Within HSE06, a neutral Cu-on-Si antisite in Zr2Cu2GeSiSb2 (P-4m2) (32-atom cell) is found to have a density of states within about 0.4 eV of the Fermi energy of 0.209 states/eV per atom.

Within PBEsol, the trigonal Ca2SnTe3 (10-10) surface (P-3m1) (t_film = 11.6 Å) is found to have a surface energy of 0.71 J m⁻².

Within r2SCAN, the monoclinic Si3C2Ge (010) surface (Cm) (t_film = 7.8 Å) is found to have a density of states within about 0.2 eV of the Fermi energy of 0.292 states/eV per atom.

The (110) surface of AgCu2Zn3 (P4/mmm) (8.0 Å film) was studied in r2SCAN, where its work function equals 4.58 eV.

Within PBEsol, a neutral Al vacancy (site 2 of 2) in ZnAl2Se3Te (P1) (35-atom cell, from the pure elements) is found to have a formation enthalpy of 3.98 eV.

The (100) surface of Ta2InSe2S2 (Imm2) (8.5 Å film) was studied in PBEsol, where its surface energy equals 1.10 J m⁻².

Within HSE06, a palladium-for-phosphorus substitution (Pd_P) (site 4 of 4) in beta-zinc diphosphide (P2_1/c) (6.25% Pd doping) (remark: doubtful: a missing or small moment may come from starting with too little spin, or none) is found to have a calculated energy gap between occupied and unoccupied states of 0.000 eV, a total spin magnetic moment of the cell of 0.000 Bohr magnetons and a maximum local spin moment of 0.000 Bohr magnetons.

Within MS-PBEl, the orthorhombic Y7Pd2Se2 (010) surface (Imm2) (t_film = 22.7 Å) (remark: doubtful: it includes the strain energy of another functional's geometry) is found to have a surface energy of 1.35 J m⁻².

Within PET-MAD-S 1.6 (machine-learned potential), a neutral vacancy on the vanadium sublattice (v_V) in orthorhombic TiV2Si6 (C222) (supercell size: 36 atoms, reference: pure elements) is found to have a formation enthalpy of 3.82 eV.

A neutral native zinc interstitial (Zn_i) in trigonal Zn4SeTe3 (P3m1) (32-atom host supercell) was studied in HSE06, where its total spin magnetic moment of the cell equals 0.000 Bohr magnetons and its maximum local spin moment equals 0.000 Bohr magnetons.

the tetragonal HfZrBi (110) surface (I4mm) (t_film = 13.2 Å) was studied in optB86b-vdW, where its density of states within about 0.2 eV of the Fermi energy equals 1.111 states/eV per atom.

A neutral Sb vacancy (site 4 of 4) in In6AlSb7 (I-4m2) (28-atom cell) was studied in r2SCAN, where its calculated energy gap between occupied and unoccupied states equals 0.000 eV.

Within MACE-MPA-0 (machine-learned potential), tetragonal Hf5Zn (P4/mmm) is found to have a softest optical mode frequency at q = 0 (negative if unstable) of 55.36 1/cm.

Within r2SCAN, the trigonal CsCaSbBr6 (11-20) surface (P312) (t_film = 7.3 Å) is found to have an E_vac − E_CBM of 3.89 eV.

trigonal NbW6CN6 (P3m1) was studied in BEEF-vdW (remark: doubtful: it includes the strain energy of another functional's geometry), where its E_f equals -0.20 eV atom⁻¹.

Within LDA, a tin-for-antimony substitution (Sn_Sb) (site 2 of 2) in orthorhombic Sc5Sb4Bi (Immm) (12.5% Sn doping) is found to have a density of states within about 0.4 eV of the Fermi energy of 0.282 states/eV per atom.